Computed values

monoclinic Sr$_{2}$Pd$_{6}$Sn (C2/m, No. 12) was studied in PBEsol, where its E$_{f}$ equals -0.6 eV per atom.
A neutral Ti vacancy in TiCrAl6 (P4/mmm) (32-atom cell) was studied in SCAN+rVV10, where its electronic density of states near the Fermi level (within about 0.4 eV) equals 0.401 states/eV per atom, its spin polarization near E$_{F}$ equals -15.82 %, its cell spin magnetic moment equals 10.23 μ_B and its largest local magnetic moment (spin contribution) equals 2.984 μ_B.
Within rMS-RPBEl, tetragonal MgIn$_{2}$SiO$_{6}$ (I4/m, No. 87) is found to have a theoretical band gap E$_{g}$ of 0.9 eV.
A Bi dopant on a Si site in tetragonal trimanganese silicide (Mn$_{3}$Si) (P4/mmm, No. 123) (site fraction 1/8) was studied in MACE-MPA-0 (machine-learned potential), where its substitution energy equals 4.2 eV.
A Ga dopant on a Ge site in kesterite copper zinc germanium sulfide (site fraction 1/4) was studied in r2SCAN, where its substitution energy equals -0.8 eV.
a (11-20)-oriented trigonal CsAgTeCl$_{6}$ surface (P312, No. 149) (6.9 Å slab) was studied in LDA, where its ionization energy equals 6.7 eV.
Within PBEsol, Li6S2Se (I4/mmm) is found to have an ε$_{s}$ of 8.
orthorhombic Ga$_{2}$NP (Pmc2$_{1}$, No. 26) was studied in HISS, where its theoretical direct band gap equals 1.527 eV.
a (100)-oriented orthorhombic W$_{2}$B$_{3}$ surface (Imm2, No. 44) (7.6 Å slab) was studied in PBEsol, where its electronic density of states near the Fermi level (within about 0.2 eV) equals 0.329 states/eV per atom.
Within HSE06, Au substituting for Mg (13-fold site) in Mg3RhAg2 (P4/mmm) (1 in 12) is found to have an electronic density of states near the Fermi level (within about 0.4 eV) of 0.261 states/eV per atom.
Within LDA, monoclinic HfZr$_{3}$O$_{8}$ (Cm, No. 8) is found to have a theoretical widest gap in the density of states around E$_{F}$ of 3.893 eV and a theoretical energy separation between the highest filled and lowest empty states of 3.893 eV.
The (11-20) face of rhombohedral potassium hydrosulfide (KHS) (R3m, No. 160) (7.4 Å slab) was studied in HISS, where its theoretical direct band gap equals 4.415 eV.